{"compound": "Li8Ta2O9", "space_group": "P-1", "method": "r2SCAN", "elastic constant C44 [GPa]": 90.0, "elastic constant C55 [GPa]": 50.1, "elastic constant C66 [GPa]": 75.5, "elastic constant C14 [GPa]": 9.1, "elastic constant C15 [GPa]": 4.9, "elastic constant C16 [GPa]": 0.9}
{"compound": "Rb3AuSi4", "space_group": "Pmmn", "method": "r2SCAN shifted to the HSE06 gap", "refractive index n_a at 589 nm": 3.03, "n_b(589 nm)": 2.91, "index of refraction for c-polarized light (589 nm)": 3.94}
{"compound": "RbTlOsCl6", "space_group": "C2", "method": "r2SCAN+rVV10", "DOS-weighted average of E − E_VBM over occupied Os 5d states [eV]": -3.48, "3p orbital population per Cl atom (occupied states)": 5.4, "DOS-weighted average of E − E_VBM over occupied Cl 3p states [eV]": -3.29}
{"compound": "Ba5RhPd", "space_group": "C2/c", "method": "r2SCAN", "E_f [eV per atom]": -0.23}